First-principles data

sodium hexafluoroarsenate (space group R-3, rhombohedral) by r2SCAN+rVV10 => shear modulus G 13 GPa, Young's modulus of elasticity 31 GPa
Ag6SiO8Se (space group I4_1/amd, tetragonal) by r2SCAN => shear modulus G 24 GPa, Young's modulus of elasticity 67 GPa
CuSiSbTe (space group R3m, rhombohedral) by r2SCAN+rVV10 => shear modulus G 27 GPa, Young's modulus of elasticity 70 GPa
TlTb4Se3 (thallium terbium selenide) (space group I4/mmm, tetragonal) by r2SCAN+rVV10 => shear modulus G 46 GPa, Young's modulus of elasticity 115 GPa
CuC3N3H4Cl (space group P-1, triclinic) by r2SCAN+rVV10 => shear modulus G 11 GPa, Young's modulus of elasticity 28 GPa
Sc5Si4 (space group Pnma) by r2SCAN => shear modulus G 58 GPa, Young's modulus of elasticity 143 GPa
Zn3Mn9O16 (zinc manganese oxide) (space group P-4m2, tetragonal) by r2SCAN => shear modulus G 58 GPa, Young's modulus of elasticity 154 GPa
Mn23B6 (manganese boride) (space group Fm-3m, cubic) by r2SCAN => shear modulus G 99 GPa, Young's modulus of elasticity 225 GPa
Ag2PbHgSe2S2 (space group C2) by r2SCAN+rVV10 => shear modulus G 11 GPa, Young's modulus of elasticity 30 GPa
Ga8GeSi7O28 (space group P1) by r2SCAN => shear modulus G 68 GPa, Young's modulus of elasticity 174 GPa
MnAl7Ti8N16 (manganese aluminum titanium nitride) (space group P-1, triclinic) by r2SCAN => shear modulus G 190 GPa, Young's modulus of elasticity 461 GPa
GdAu (space group Cmcm) by r2SCAN => shear modulus G 23 GPa, Young's modulus of elasticity 64 GPa
GeNb3Te6 (space group Pnma, orthorhombic) by r2SCAN+D4 => shear modulus G 23 GPa, Young's modulus of elasticity 57 GPa
manganese metagermanate ilmenite by r2SCAN+U+rVV10 => shear modulus G 71 GPa, Young's modulus of elasticity 190 GPa
scheelite-type AgTcO4 (space group I41/a) by r2SCAN => shear modulus G 14 GPa, Young's modulus of elasticity 37 GPa
CsPt2Se3 (cesium platinum selenide) (space group R-3m, rhombohedral) by r2SCAN+rVV10 => shear modulus G 16 GPa, Young's modulus of elasticity 42 GPa
Sc3Se4 (scandium selenide) (space group C2/m, monoclinic) by r2SCAN+rVV10 => shear modulus G 44 GPa, Young's modulus of elasticity 106 GPa
Co4B3 (cobalt boride) (space group C2/c, monoclinic) by r2SCAN => shear modulus G 132 GPa, Young's modulus of elasticity 339 GPa
Ta5Pd2 (space group I4/mmm) by r2SCAN => shear modulus G 72 GPa, Young's modulus of elasticity 195 GPa
Gd2AsI2 (space group P-3m1, trigonal) by r2SCAN+rVV10 => shear modulus G 17 GPa, Young's modulus of elasticity 44 GPa
NiPt3 intermetallic (space group R-3m, rhombohedral) by r2SCAN => shear modulus G 83 GPa, Young's modulus of elasticity 224 GPa
CaPd6As4 (calcium palladium arsenide) (space group P-6m2, hexagonal) by r2SCAN => shear modulus G 29 GPa, Young's modulus of elasticity 82 GPa
TiTaRu2 intermetallic (space group Fm-3m, cubic) by r2SCAN => shear modulus G 94 GPa, Young's modulus of elasticity 250 GPa
Sr2MnCl6 (strontium manganese chloride) (space group P2_1/c, monoclinic) by r2SCAN+U => shear modulus G 13 GPa, Young's modulus of elasticity 35 GPa